Relaxed structures from a DFT study of interstitial O in a stack of monoclinic HfO2(010) between Mo(110) electrodes

They can include metastable forms and reference structures, such as a clean host or a free molecule. Learned potentials proposed many of the starting structures, and made any amorphous part.

A periodic cell (Hf56Mo75O113), relaxed in r2SCAN:
244
Lattice="10.59 0 0 -1.6816 10.0883 0 0.6864 0.2743 29.7696" pbc="T T T"
Mo 3.679 1.625 -0.002
Mo 1.252 3.614 0.023
Mo 6.827 7.637 0.015
Mo 9.159 2.917 0.06
Mo 1.426 6.329 0.103
Mo 1.719 8.921 0.061
Mo 9.022 0.224 0.158
Mo 6.7 5.027 0.163
Mo 4.987 0.61 2.131
Mo 5.189 3.286 2.148
Mo 2.756 5.318 2.14
Mo 7.637 1.254 2.165
Mo -0.178 1.941 2.226
Mo 2.489 2.621 2.19
Mo 7.938 3.98 2.183
Mo -0.003 4.622 2.197
Mo 5.421 5.962 2.175
Mo 8.187 6.7 2.195
Mo 0.285 7.288 2.194
Mo 3.043 8.007 2.151
Mo 5.727 8.671 2.164
Mo 8.466 9.359 2.192
Mo 0.571 10.015 2.174
Mo 8.895 0.267 4.398
Mo 1.015 0.933 4.381
Mo 3.727 1.623 4.363
Mo 6.435 2.292 4.376
Mo 9.137 2.953 4.402
Mo 1.274 3.636 4.374
Mo 3.98 4.31 4.368
Mo 6.685 4.986 4.392
Mo 9.405 5.642 4.418
Mo 1.52 6.307 4.375
Mo 4.24 6.999 4.373
Mo 6.963 7.666 4.377
Mo -0.924 8.334 4.419
Mo 1.799 9.015 4.361
Mo 4.496 9.688 4.396
Mo 2.522 2.651 6.53
Mo 2.997 7.995 6.533
Mo 4.971 0.61 6.615
Mo 7.669 1.274 6.584
Mo 10.394 1.943 6.596
Mo 5.22 3.31 6.582
Mo 7.925 3.979 6.622
Mo 0.04 4.651 6.609
Mo 2.738 5.317 6.577
Mo 5.479 6.013 6.592
Mo 0.316 7.349 6.6
Mo 5.716 8.667 6.624
Mo 8.435 9.33 6.613
Mo 0.575 10.037 6.588
Mo 8.144 6.642 6.678
Mo 4.054 7.082 8.644
Mo 8.91 0.203 8.72
Mo 1.139 0.949 8.684
Mo 6.469 2.358 8.704
Mo 9.196 2.871 8.712
Mo 1.813 8.974 8.704
Mo 3.692 1.724 8.784
Mo 1.393 3.57 8.76
Mo 3.944 4.36 8.775
Mo 9.518 5.622 8.751
Mo -0.91 8.331 8.79
Mo 4.53 9.729 8.819
Mo 6.427 5.103 8.888
Mo 1.425 6.178 8.949
Mo 7.055 7.694 8.93
O 6.349 1.061 10.286
O 3.471 8.558 10.288
O 6.757 3.655 10.393
O 9.377 4.222 10.37
O 0.47 9.159 10.383
O 9.059 1.449 10.483
O 6.734 6.332 10.67
O 3.689 1.333 10.75
O 1.469 6.453 10.989
Hf -0.017 2.654 11.289
Hf 4.998 7.391 11.272
Hf 5.3 2.459 11.392
Hf -0.302 7.395 11.378
Hf 2.647 4.873 11.624
Hf 7.896 4.76 11.76
Hf 2.076 9.723 11.832
Hf 7.396 9.916 11.778
O 0.18 0.848 12.309
O 4.414 5.812 12.303
O 9.639 5.856 12.46
O 5.295 0.803 12.64
O 1.312 3.52 12.634
O 5.984 8.534 12.664
O 3.946 3.427 12.819
O 8.606 8.483 12.789
O 6.597 3.437 12.879
O 9.245 3.405 12.861
O 0.691 8.443 12.881
O 3.332 8.373 12.953
O 2.748 0.788 13.241
O 8.059 0.844 13.208
O 7.101 5.872 13.28
O 1.944 5.786 13.409
Hf 0.127 4.836 13.912
Hf 5.358 4.826 13.907
Hf -0.625 9.845 13.874
Hf 4.667 9.808 13.925
Hf 2.737 2.536 14.299
Hf 7.26 7.597 14.318
Hf 8.013 2.562 14.359
Hf 1.985 7.563 14.381
O 0.968 1.524 14.918
O 5.389 6.617 14.918
O 0.136 6.569 14.981
O 6.342 1.47 15.056
O 8.666 8.986 15.348
O 1.508 3.922 15.44
O 4.15 3.939 15.373
O 9.45 3.952 15.375
O 3.38 8.994 15.436
O 6.048 8.968 15.434
O 6.782 3.968 15.472
O 0.713 8.992 15.469
O 3.642 1.519 15.826
O 8.959 1.512 15.838
O 8.087 6.565 15.845
O 2.797 6.565 15.945
Hf 0.108 2.556 16.475
Hf 5.401 2.551 16.495
Hf -0.719 7.613 16.495
Hf 4.581 7.589 16.521
Hf 2.815 4.789 16.935
Hf 8.108 4.814 16.927
Hf 1.993 9.857 16.929
Hf 7.293 9.861 16.916
O 10.739 0.802 17.542
O 5.407 0.824 17.6
O 4.608 5.823 17.553
O 9.877 5.853 17.559
O 1.397 3.424 17.959
O 6.695 3.421 17.973
O 9.342 3.419 18.027
O 0.57 8.466 17.973
O 5.858 8.475 17.965
O 8.503 8.467 18.03
O 4.046 3.42 18.061
O 3.216 8.469 18.073
O 2.785 0.812 18.448
O 8.076 0.807 18.434
O 7.234 5.855 18.449
O 1.959 5.84 18.473
Hf 0.18 4.823 19.076
Hf 5.476 4.813 19.093
Hf -0.655 9.865 19.074
Hf 4.632 9.863 19.09
Hf 2.763 2.558 19.527
Hf 8.066 2.56 19.506
Hf 1.923 7.599 19.527
Hf 7.214 7.604 19.513
O 1.004 1.529 20.135
O 0.152 6.578 20.141
O 6.309 1.522 20.17
O 5.442 6.574 20.151
O 9.485 3.959 20.531
O 8.64 8.992 20.528
O 1.551 3.959 20.641
O 4.197 3.957 20.579
O 6.845 3.955 20.636
O 0.698 8.999 20.641
O 3.349 8.998 20.575
O 5.992 8.987 20.649
O 8.964 1.524 21.013
O 8.091 6.569 21.041
O 3.649 1.538 21.061
O 2.798 6.574 21.076
Hf 0.135 2.583 21.663
Hf 5.435 2.572 21.68
Hf -0.735 7.617 21.666
Hf 4.568 7.598 21.697
Hf 2.857 4.825 22.132
Hf 8.135 4.818 22.104
Hf 1.99 9.86 22.106
Hf 7.28 9.866 22.083
O 5.442 0.823 22.747
O 10.751 0.802 22.69
O 9.915 5.842 22.698
O 4.638 5.841 22.753
O 6.744 3.426 23.145
O 9.378 3.406 23.147
O 1.461 3.458 23.143
O 0.538 8.498 23.151
O 3.185 8.477 23.248
O 5.822 8.473 23.184
O 8.474 8.459 23.18
O 4.105 3.44 23.273
O 8.09 0.776 23.618
O 2.87 0.773 23.692
O 2.015 5.874 23.702
O 7.284 5.857 23.686
Hf 0.205 4.864 24.238
Hf -0.715 9.889 24.248
Hf 5.53 4.813 24.307
Hf 4.584 9.887 24.272
Hf 2.842 2.549 24.693
Hf 8.164 2.541 24.665
Hf 1.842 7.648 24.717
Hf 7.176 7.643 24.693
O 1.071 1.589 25.176
O 0.08 6.636 25.248
O 6.412 1.486 25.374
O 5.4 6.581 25.362
O 9.521 3.994 25.579
O 8.512 9.059 25.649
O 6.934 3.874 25.799
O 4.313 4.023 25.848
O 3.221 9.057 25.782
O 1.619 3.923 25.909
O 0.556 8.977 25.878
O 5.869 8.977 25.895
O 9.248 1.484 26.095
O 3.88 1.665 26.243
O 2.684 6.647 26.34
O 7.986 6.679 26.317
Hf 4.442 7.662 26.809
Hf 0.343 2.552 26.899
Hf 9.73 7.684 26.872
Hf 5.69 2.546 27.002
Hf 2.968 4.848 27.202
Hf 8.291 4.827 27.166
Hf 7.005 10.045 27.217
Hf 1.573 10.13 27.235
O 1.526 1.032 27.612
O 10.046 5.825 27.627
O 7.234 1.333 27.918
O 9.344 3.261 27.931
O 4.541 6.001 28.062
O 6.64 4.115 28.307
O 8.542 9.072 28.302
O 4.979 0.375 28.373
Mo 1.735 1.303 29.642
Mo 10.095 6.035 29.613
Mo 5.062 10.006 29.556
Mo 7.215 2.508 29.748
Mo 4.615 4.493 29.65
Mo 5.016 7.313 29.71
Mo -0.253 8.589 29.691

A periodic cell (Hf56Mo75O113), relaxed in r2SCAN:
244
Lattice="10.59 0 0 -1.6816 10.0883 0 0.6864 0.2743 29.7696" pbc="T T T"
Mo 1.255 3.595 0.026
Mo 6.824 7.617 0.015
Mo 9.156 2.894 0.061
Mo 1.418 6.311 0.104
Mo 1.708 8.896 0.06
Mo 9.015 0.202 0.159
Mo 6.692 5.005 0.162
Mo 4.977 0.58 2.13
Mo 2.756 5.29 2.143
Mo 3.038 7.982 2.149
Mo 7.629 1.232 2.162
Mo -0.184 1.915 2.232
Mo 2.482 2.594 2.185
Mo 5.188 3.257 2.152
Mo 7.935 3.958 2.175
Mo -0.009 4.599 2.198
Mo 5.416 5.935 2.178
Mo 8.177 6.675 2.198
Mo 0.275 7.26 2.192
Mo 5.721 8.644 2.162
Mo 8.461 9.338 2.197
Mo 0.565 9.992 2.172
Mo 8.877 0.232 4.411
Mo 1.017 0.907 4.389
Mo 3.725 1.59 4.368
Mo 6.434 2.271 4.363
Mo 9.129 2.922 4.406
Mo 1.27 3.604 4.379
Mo 3.97 4.278 4.368
Mo 6.679 4.954 4.392
Mo 9.399 5.611 4.414
Mo 1.516 6.275 4.379
Mo 4.239 6.967 4.38
Mo 6.951 7.631 4.37
Mo -0.926 8.312 4.416
Mo 1.786 8.975 4.356
Mo 4.491 9.66 4.388
Mo 2.988 7.958 6.532
Mo 4.956 0.556 6.553
Mo 7.67 1.232 6.602
Mo 10.38 1.913 6.599
Mo 2.534 2.605 6.571
Mo 5.219 3.272 6.599
Mo 7.92 3.934 6.626
Mo 0.031 4.612 6.606
Mo 2.736 5.276 6.573
Mo 5.474 5.969 6.607
Mo 0.316 7.316 6.602
Mo 5.706 8.642 6.649
Mo 8.42 9.299 6.62
Mo 0.566 10.017 6.595
Mo 8.149 6.612 6.655
Mo 8.887 0.255 8.745
Mo 1.107 0.889 8.688
Mo 6.347 2.233 8.686
Mo 9.169 2.86 8.732
Mo 1.381 3.526 8.745
Mo 4.012 6.971 8.658
Mo 1.846 8.997 8.701
Mo 3.921 4.327 8.804
Mo 9.499 5.607 8.75
Mo -0.933 8.291 8.788
Mo 4.526 9.671 8.808
Mo 3.825 1.66 8.853
Mo 6.497 5.046 8.865
Mo 1.411 6.168 8.916
Mo 7.047 7.585 8.889
O 3.447 8.499 10.273
O 0.467 9.16 10.343
O 6.182 9.151 10.262
O 6.786 3.497 10.373
O 9.401 4.215 10.37
O 8.989 1.502 10.56
O 6.734 6.296 10.685
O 3.559 1.453 10.852
O 1.445 6.464 10.964
Hf 0.002 2.641 11.305
Hf 5.038 7.436 11.265
Hf 5.216 2.554 11.412
Hf -0.319 7.417 11.385
Hf 2.655 4.941 11.613
Hf 7.895 4.758 11.726
Hf 2.088 9.741 11.731
Hf 7.385 9.913 11.807
O 5.545 0.743 12.277
O 0.253 0.839 12.268
O 4.414 5.889 12.342
O 9.636 5.852 12.432
O 1.326 3.556 12.623
O 3.959 3.48 12.821
O 0.709 8.485 12.844
O 5.993 8.505 12.779
O 8.632 8.484 12.784
O 9.254 3.408 12.863
O 6.589 3.477 12.862
O 3.324 8.449 12.955
O 2.879 0.79 13.298
O 8.13 0.838 13.266
O 7.139 5.881 13.292
O 1.938 5.832 13.398
Hf 0.131 4.866 13.899
Hf 5.379 4.879 13.915
Hf 4.67 9.839 13.901
Hf -0.583 9.871 13.863
Hf 2.746 2.563 14.304
Hf 8.018 2.596 14.346
Hf 7.272 7.622 14.323
Hf 1.989 7.611 14.367
O 6.264 1.53 14.943
O 0.97 1.561 14.883
O 0.127 6.61 14.956
O 5.423 6.634 14.954
O 8.676 9.021 15.331
O 1.509 3.955 15.436
O 4.155 3.971 15.365
O 9.455 3.983 15.367
O 3.386 9.032 15.428
O 6.035 9.015 15.441
O 6.791 3.986 15.476
O 0.722 9.021 15.466
O 3.62 1.569 15.865
O 8.93 1.559 15.858
O 2.803 6.6 15.929
O 8.094 6.596 15.869
Hf 0.112 2.586 16.468
Hf 5.402 2.582 16.488
Hf -0.714 7.637 16.49
Hf 4.584 7.627 16.52
Hf 2.821 4.824 16.927
Hf 8.118 4.839 16.925
Hf 2.001 9.886 16.926
Hf 7.298 9.889 16.91
O 10.759 0.826 17.518
O 5.442 0.842 17.565
O 4.607 5.856 17.556
O 9.895 5.875 17.553
O 1.407 3.448 17.951
O 6.702 3.443 17.97
O 9.355 3.443 18.024
O 0.578 8.492 17.967
O 5.868 8.497 17.967
O 8.511 8.497 18.026
O 4.056 3.446 18.052
O 3.223 8.5 18.071
O 8.094 0.825 18.442
O 2.807 0.829 18.46
O 1.966 5.866 18.469
O 7.245 5.875 18.453
Hf 0.19 4.845 19.073
Hf 5.483 4.838 19.088
Hf -0.648 9.889 19.068
Hf 4.641 9.886 19.088
Hf 2.771 2.583 19.521
Hf 8.073 2.584 19.503
Hf 1.929 7.624 19.524
Hf 7.221 7.628 19.509
O 1.004 1.556 20.121
O 0.158 6.6 20.137
O 5.449 6.597 20.149
O 6.307 1.547 20.157
O 9.49 3.98 20.527
O 8.646 9.014 20.523
O 1.557 3.981 20.637
O 4.202 3.978 20.572
O 6.85 3.976 20.634
O 0.702 9.022 20.638
O 3.355 9.02 20.571
O 5.996 9.01 20.647
O 8.964 1.547 21.015
O 8.096 6.592 21.04
O 3.648 1.563 21.064
O 2.802 6.595 21.072
Hf 0.14 2.601 21.659
Hf 5.439 2.592 21.676
Hf -0.731 7.636 21.662
Hf 4.572 7.617 21.693
Hf 2.862 4.844 22.128
Hf 8.14 4.838 22.1
Hf 1.995 9.88 22.103
Hf 7.286 9.885 22.08
O 5.451 0.839 22.739
O 10.76 0.818 22.683
O 4.642 5.859 22.75
O 9.921 5.86 22.695
O 6.749 3.442 23.14
O 9.383 3.424 23.143
O 1.466 3.473 23.139
O 0.543 8.513 23.148
O 3.189 8.495 23.244
O 5.827 8.487 23.181
O 8.479 8.478 23.178
O 4.11 3.457 23.268
O 8.097 0.789 23.617
O 2.878 0.786 23.694
O 2.019 5.888 23.698
O 7.287 5.873 23.682
Hf 0.208 4.876 24.235
Hf -0.711 9.902 24.247
Hf 5.533 4.827 24.303
Hf 4.588 9.9 24.269
Hf 2.847 2.564 24.691
Hf 8.166 2.555 24.66
Hf 1.847 7.662 24.713
Hf 7.18 7.657 24.692
O 1.072 1.604 25.169
O 0.085 6.646 25.246
O 6.412 1.503 25.364
O 5.404 6.592 25.36
O 9.523 4.003 25.576
O 8.517 9.069 25.649
O 6.934 3.888 25.793
O 4.311 4.033 25.84
O 3.225 9.066 25.777
O 1.619 3.933 25.906
O 0.558 8.986 25.875
O 5.871 8.989 25.893
O 9.246 1.493 26.092
O 3.883 1.674 26.245
O 2.687 6.658 26.337
O 7.99 6.687 26.313
Hf 4.445 7.67 26.809
Hf 0.342 2.559 26.895
Hf 9.734 7.688 26.87
Hf 5.693 2.556 26.996
Hf 8.291 4.833 27.164
Hf 2.968 4.858 27.196
Hf 1.574 10.138 27.233
Hf 7.009 10.052 27.216
O 1.518 1.031 27.603
O 10.048 5.826 27.624
O 7.222 1.324 27.911
O 9.344 3.264 27.93
O 4.543 5.997 28.056
O 6.642 4.104 28.301
O 8.538 9.059 28.304
O 4.977 0.344 28.38
Mo 1.731 1.284 29.634
Mo 4.603 4.479 29.648
Mo 10.091 6.016 29.611
Mo 5.06 9.985 29.554
Mo 7.204 2.487 29.75
Mo 5.012 7.292 29.708
Mo -0.257 8.572 29.698
Mo 4.361 1.878 29.764

A periodic cell (Hf56Mo75O113), relaxed in r2SCAN:
244
Lattice="10.59 0 0 -1.6816 10.0883 0 0.6864 0.2743 29.7696" pbc="T T T"
Mo 3.7 1.587 0.002
Mo 1.27 3.588 0.025
Mo 6.854 7.605 0.014
Mo 9.18 2.884 0.059
Mo 1.447 6.296 0.096
Mo 1.736 8.886 0.056
Mo 9.041 0.194 0.153
Mo 6.711 4.988 0.173
Mo 5.012 0.565 2.131
Mo 2.79 5.266 2.144
Mo 7.666 1.213 2.162
Mo -0.146 1.898 2.23
Mo 2.523 2.577 2.193
Mo 5.221 3.237 2.15
Mo 7.971 3.943 2.175
Mo 0.034 4.58 2.2
Mo 5.447 5.92 2.173
Mo 8.215 6.658 2.189
Mo 0.317 7.247 2.188
Mo 3.073 7.965 2.151
Mo 5.757 8.628 2.161
Mo 8.498 9.322 2.193
Mo 0.605 9.977 2.179
Mo 8.93 0.213 4.399
Mo 1.058 0.886 4.39
Mo 3.764 1.575 4.379
Mo 6.469 2.246 4.365
Mo 9.178 2.897 4.408
Mo 1.317 3.58 4.377
Mo 4.004 4.259 4.373
Mo 6.712 4.93 4.381
Mo 9.451 5.594 4.402
Mo 1.558 6.256 4.384
Mo 4.271 6.946 4.374
Mo 6.992 7.616 4.373
Mo -0.883 8.293 4.41
Mo 1.826 8.962 4.366
Mo 4.529 9.641 4.392
Mo 3.029 7.934 6.541
Mo 5.005 0.531 6.593
Mo 7.711 1.196 6.601
Mo -0.153 1.897 6.607
Mo 2.557 2.564 6.592
Mo 5.259 3.25 6.613
Mo 7.985 3.93 6.585
Mo 0.088 4.584 6.61
Mo 2.772 5.252 6.577
Mo 5.506 5.936 6.606
Mo 8.197 6.583 6.624
Mo 0.358 7.295 6.604
Mo 5.747 8.595 6.629
Mo 8.487 9.298 6.62
Mo 0.612 9.99 6.618
Mo 6.521 2.337 8.625
Mo 4.053 6.979 8.64
Mo 8.934 0.215 8.708
Mo 9.218 2.842 8.709
Mo 9.539 5.559 8.721
Mo 1.278 0.838 8.837
Mo 1.493 3.431 8.789
Mo 6.553 5.036 8.839
Mo -0.927 8.241 8.762
Mo 1.82 8.925 8.801
Mo 4.497 9.598 8.803
Mo 3.85 1.58 8.903
Mo 3.971 4.235 8.872
Mo 1.462 6.167 8.899
Mo 7.116 7.588 8.859
O 5.658 1.136 10.031
O 6.23 9.108 10.243
O 3.473 8.433 10.28
O 6.845 3.564 10.419
O 9.438 4.213 10.384
O 0.295 9.223 10.351
O 8.984 1.487 10.512
O 6.795 6.303 10.654
O 1.442 6.407 10.959
Hf 5.106 7.381 11.21
Hf -0.011 2.637 11.29
Hf -0.276 7.37 11.337
Hf 5.284 2.646 11.4
Hf 2.685 4.899 11.606
Hf 7.923 4.788 11.756
Hf 2.007 9.784 11.755
Hf 7.293 9.947 11.828
O 10.696 0.88 12.347
O 4.394 5.918 12.35
O 5.222 0.901 12.493
O 9.613 5.893 12.457
O 1.301 3.563 12.618
O 3.941 3.491 12.826
O 0.634 8.495 12.824
O 5.876 8.541 12.78
O 8.519 8.527 12.809
O 9.231 3.432 12.88
O 6.57 3.518 12.883
O 3.184 8.536 12.95
O 2.684 0.885 13.091
O 7.959 0.906 13.191
O 7.083 5.927 13.274
O 1.915 5.841 13.394
Hf -0.669 9.872 13.843
Hf 0.116 4.869 13.901
Hf 5.343 4.904 13.926
Hf 4.566 9.88 13.898
Hf 2.704 2.578 14.287
Hf 7.207 7.655 14.329
Hf 7.982 2.618 14.365
Hf 1.935 7.611 14.367
O 0.965 1.548 14.914
O 6.27 1.54 15.011
O 0.097 6.615 14.963
O 5.378 6.649 14.967
O 8.626 9.035 15.345
O 1.485 3.957 15.421
O 4.12 3.982 15.371
O 9.431 3.996 15.379
O 0.678 9.044 15.437
O 3.341 9.035 15.432
O 5.98 9.043 15.44
O 6.761 4.011 15.477
O 3.614 1.546 15.789
O 8.926 1.551 15.82
O 2.764 6.613 15.93
O 8.056 6.611 15.857
Hf 0.084 2.59 16.464
Hf 5.364 2.598 16.492
Hf 4.543 7.645 16.526
Hf -0.757 7.652 16.484
Hf 2.788 4.838 16.927
Hf 8.087 4.859 16.927
Hf 1.958 9.895 16.917
Hf 7.256 9.898 16.91
O 10.704 0.844 17.538
O 5.376 0.863 17.584
O 4.568 5.87 17.563
O 9.856 5.895 17.556
O 1.372 3.463 17.943
O 4.016 3.456 18.049
O 6.667 3.458 17.969
O 9.319 3.456 18.023
O 0.542 8.506 17.954
O 5.83 8.51 17.971
O 8.472 8.509 18.026
O 3.182 8.515 18.069
O 8.042 0.848 18.423
O 2.754 0.854 18.43
O 1.93 5.879 18.467
O 7.21 5.89 18.452
Hf 0.157 4.856 19.069
Hf 5.451 4.851 19.088
Hf -0.682 9.899 19.064
Hf 4.603 9.903 19.086
Hf 2.741 2.592 19.522
Hf 8.044 2.596 19.504
Hf 1.899 7.633 19.526
Hf 7.191 7.639 19.513
O 0.984 1.561 20.127
O 0.13 6.611 20.135
O 6.285 1.556 20.164
O 5.423 6.606 20.152
O 9.465 3.989 20.527
O 8.621 9.022 20.523
O 1.53 3.991 20.633
O 4.177 3.985 20.572
O 6.824 3.987 20.634
O 0.677 9.033 20.631
O 3.329 9.027 20.57
O 5.969 9.023 20.647
O 8.944 1.552 21.006
O 8.071 6.601 21.04
O 3.629 1.567 21.052
O 2.778 6.603 21.07
Hf 0.117 2.61 21.659
Hf 5.416 2.602 21.678
Hf 4.549 7.626 21.696
Hf 9.836 7.645 21.664
Hf 8.118 4.845 22.101
Hf 2.841 4.852 22.127
Hf 1.973 9.888 22.101
Hf 7.264 9.893 22.079
O 5.427 0.849 22.742
O 10.737 0.829 22.687
O 9.901 5.867 22.694
O 4.621 5.867 22.75
O 6.729 3.449 23.141
O 9.363 3.431 23.142
O 1.447 3.479 23.137
O 0.525 8.521 23.144
O 3.17 8.503 23.242
O 5.81 8.494 23.181
O 8.46 8.486 23.178
O 4.089 3.465 23.267
O 8.077 0.799 23.613
O 2.858 0.796 23.688
O 2.001 5.894 23.696
O 7.27 5.88 23.684
Hf 0.192 4.882 24.233
Hf -0.725 9.91 24.245
Hf 5.516 4.835 24.305
Hf 4.573 9.907 24.268
Hf 2.837 2.57 24.696
Hf 8.155 2.561 24.664
Hf 1.835 7.667 24.715
Hf 7.165 7.662 24.694
O 1.065 1.607 25.175
O 0.073 6.654 25.24
O 6.404 1.505 25.368
O 5.39 6.6 25.361
O 9.512 4.008 25.576
O 8.506 9.074 25.649
O 6.924 3.892 25.798
O 4.302 4.035 25.841
O 3.215 9.072 25.777
O 1.611 3.938 25.909
O 0.549 8.992 25.873
O 5.861 8.995 25.894
O 9.241 1.498 26.09
O 3.878 1.675 26.241
O 2.681 6.663 26.334
O 7.981 6.691 26.316
Hf 4.435 7.679 26.816
Hf 0.342 2.56 26.902
Hf 9.729 7.69 26.869
Hf 5.689 2.551 27.001
Hf 8.285 4.836 27.164
Hf 2.963 4.864 27.2
Hf 7.016 10.049 27.212
Hf 1.578 10.135 27.233
O 1.529 1.037 27.611
O 10.046 5.826 27.615
O 7.233 1.325 27.911
O 9.343 3.27 27.932
O 4.547 6 28.053
O 6.642 4.099 28.31
O 8.553 9.055 28.298
O 4.992 0.344 28.369
Mo 5.086 9.975 29.55
Mo 1.753 1.272 29.644
Mo 4.632 4.464 29.641
Mo 10.13 6.015 29.6
Mo 7.236 2.476 29.746
Mo 5.037 7.28 29.712
Mo -0.224 8.557 29.692
